Simulation summary

| Compound | Symmetry | System | Method | Remark | Result | observed |
|---|---|---|---|---|---|---|
| HgLiFrSe2 | I-4m2, tetragonal | substitutional S impurity at the Se site (SSe), 1 out of 10 | r2SCAN+D3(BJ)-ATM | - | computed largest energy gap near the Fermi level 1.249 eV; computed E_gap (HOMO-LUMO) 1.249 eV | - |
| iron(III) vanadate | I-4m2, tetragonal | neutral Fe antisite on the vanadium site (Fe_V), 24-atom supercell | r2SCAN | doubtful | computed largest energy gap near the Fermi level 0.672 eV | undoped FeVO4 (P-1): optical gap 2.1 eV |